Simulation summary

one Sn atom on free-standing monolayer h-BN with a four-atom hole (one N and its three neighbours) by r2SCAN+rVV10 (remark: not checked against measurements; the atom falls into the opening, which then holds it; leaving the opening costs more) => energy barrier for passing through the monolayer from the landing site 0.00 eV
W/1T-PtSe₂ monolayer with one upper-face Se monovacancy (one W atom, no substrate) by rev-vdW-DF2 on r2SCAN+rVV10 geometries (remark: not checked against measurements; may not be converged; a trap on the path costs more to leave; from below, a trap on the path costs more to leave; assumes that the spin changes freely) => energy barrier for penetration through the sheet from above, measured from the landing site 2.43 eV, E_a for penetration of the sheet from below, from the landing site 0.00 eV
one Al atom on free-standing pristine monolayer 1H-WSe2, at 6% biaxial tension by RPBE on r2SCAN+rVV10 geometries (remark: not checked against measurements; a trap on the path costs more to leave) => energy barrier for passing through the monolayer from the landing site 1.32 eV
h-BN monolayer, free-standing, with a 21.8° tilt grain boundary of 5- and 7-membered rings with like-atom B-B bonds, and one In atom by HSE06+rVV10 on r2SCAN+rVV10 geometries (remark: not checked against measurements) => energy barrier for penetration through the sheet from above, measured from the landing site 7.02 eV, E_a for penetration of the sheet from below, from the landing site 6.92 eV
one Re atom on a defect-free, freestanding hexagonal SiO₂ bilayer by rev-vdW-DF2 on r2SCAN+rVV10 geometries (remark: not checked against measurements) => energy barrier for passing through the monolayer from the landing site 1.46 eV
one Hf atom on free-standing monolayer 1H-MoSe2 with one Mo vacancy by RPBE on r2SCAN+rVV10 geometries (remark: not checked against measurements; a trap on the path costs more to leave; leaving the opening costs more) => energy barrier for passing through the monolayer from the landing site 0.13 eV
isolated Sn atom on substrate-free 1H-MoS₂ single layer with two side-by-side through-thickness S divacancies by HSE06+rVV10 on r2SCAN+rVV10 geometries (remark: not checked against measurements) => energy barrier for passing through the monolayer from the landing site 1.84 eV
one Rh atom on a free-standing trigonal-prismatic (1H) MoTe₂ monolayer missing one Te atom from its upper face by HSE06+rVV10 on r2SCAN+rVV10 geometries (remark: not checked against measurements; from below, a trap on the path costs more to leave) => energy barrier for penetration through the sheet from above, measured from the landing site 2.78 eV, E_a for penetration of the sheet from below, from the landing site 0.57 eV
Na adatom on free-standing 1H-MoS₂ monolayer with a θ = 21.8° 5-7 tilt GB featuring Mo-Mo bonds by RPBE on r2SCAN+rVV10 geometries (remark: not checked against measurements) => energy barrier for passing through the monolayer from the landing site 4.94 eV
one Al atom on free-standing monolayer 1H-MoS2 with two S vacancies, one in each face and as close as they can be, at 6% biaxial tension by r2SCAN+rVV10 (remark: not checked against measurements; leaving the opening costs more) => energy barrier for passing through the monolayer from the landing site 0.63 eV, through-sheet diffusion barrier from the deepest site 0.64 eV
one Mo atom on suspended single-layer 1H-TaS₂ with one O substituting for S on the upper side by rev-vdW-DF2 (remark: not checked against measurements; from below, a trap on the path costs more to leave) => energy barrier for penetration through the sheet from above, measured from the landing site 2.45 eV, E_a for penetration of the sheet from below, from the landing site 2.25 eV
single V atom on free-standing ML 1T-HfS₂ with a top-bottom S vacancy pair at the shortest possible separation by RPBE on r2SCAN+rVV10 geometries (remark: not checked against measurements) => energy barrier for passing through the monolayer from the landing site 1.74 eV